First-principles data

| compound | space group | theory | remark | Pugh's ductility index (B/G) | longitudinal speed of sound [km s⁻¹] | sound velocity v$_T$ (shear mode) [km s⁻¹] | Debye-averaged speed of sound [km s⁻¹] | Θ$_D$ [K] | minimal lattice thermal conductivity (k$_{min}$) [W/mK] |
|---|---|---|---|---|---|---|---|---|---|
| ScRhPtGa | I-4m2 | r2SCAN | metallic, and in good metals electrons carry most of the heat | 2.41 | 4.98 | 2.57 | 2.88 | 345 | 0.91 |
| LiBH4·H2O | P21/c | r2SCAN+rVV10 | - | 2.53 | 5.02 | 2.55 | 2.86 | 412 | 1.3 |